{"formula": "tetragonal ordered Ga0.5Al0.5Sb", "sg": "I-42d", "case": "V_Sb^{0}, Sb-rich chemical potentials", "xc": "r2SCAN+rVV10", "formation energy of the unrelaxed defect [eV]": 4.19}
{"formula": "GaAl4Sb5", "sg": "Imm2", "case": "neutral Sb vacancy, site 2b at 0 0.5 0.75, Sb-rich", "xc": "r2SCAN+rVV10", "formation energy of the unrelaxed defect [eV]": 4.11}
{"formula": "rock salt PbSe", "case": "V_Se^{0}, Se-rich chemical potentials", "xc": "r2SCAN+rVV10", "formation energy of the unrelaxed defect [eV]": 2.65, "change in net magnetisation [μ_B]": 0.0}
{"formula": "orthorhombic GdY7O12", "sg": "I212121", "case": "V_Y^{0}, Wyckoff position 4a at (0.78, 0, 0.25), Y-rich limit", "xc": "DFT (r2SCAN)", "formation energy of the unrelaxed defect [eV]": 15.61, "change in net magnetisation [μ_B]": -1}
{"formula": "orthorhombic RuSb", "sg": "Pnma", "case": "V_Sb^{0}, Sb-rich chemical potentials", "xc": "DFT (r2SCAN)", "remark": "ends as Ru on Sb's site beside a vacancy of Ru", "formation energy of the unrelaxed defect [eV]": 4.33}
{"formula": "tetragonal Pb3SnTe4", "sg": "P4/mmm", "case": "V_Te^{0}, 1d position, fractional coordinates 0.5, 0.5, 0.5, Te-rich chemical potential", "xc": "r2SCAN+rVV10", "formation energy of the unrelaxed defect [eV]": 2.62, "change in net magnetisation [μ_B]": 0.0}
{"formula": "Mn5Si3-type Zr5Si3", "case": "V_Si^{0}, Si-rich chemical potentials", "xc": "DFT (r2SCAN)", "formation energy of the unrelaxed defect [eV]": 4.21}
{"formula": "tetragonal Mg2HgZn2Se5", "sg": "I-4m2", "case": "V_Hg^{0}, Hg-rich chemical potentials", "xc": "r2SCAN+rVV10", "formation energy of the unrelaxed defect [eV]": 2.84, "change in net magnetisation [μ_B]": 0.0}